Simulation summary

Compound & Case & Theory & Remark & ¹⁷O quadrupolar coupling constant C_Q [MHz] & Asymmetry parameter of the nuclear quadrupole interaction \\
\hline
InGaZnO$_4$ in the amorphous phase & O atom (of a hydroxyl; neighbours Ga at 1.89 Å (which has 4 O), Zn at 2.03 Å (4 O); H at 0.984 Å; 0.98 Å from the defect) at interstitial H (charge +1; as a hydroxyl; nearest metals Ga at 2.3 Å, Ga at 2.4 Å, Zn at 2.6 Å, Zn at 2.6 Å and Ga at 2.9 Å) & r²SCAN & such values missed their lab check; a learned potential made the glass & 7.53 & 0.38 \\